Calculated properties

When CsGaO2 (space group C2/c) is calculated with DFT (r2SCAN), the density is 4.52 g/cc, the energy above the lowest-energy combination of other phases is 89 meV per atom and the E_coh is 4.21 eV/atom.

When CsFeMo2O8 (space group P-3) is calculated with r²SCAN+U, the elastic shear modulus is 16 GPa and the Young's modulus of elasticity is 36 GPa.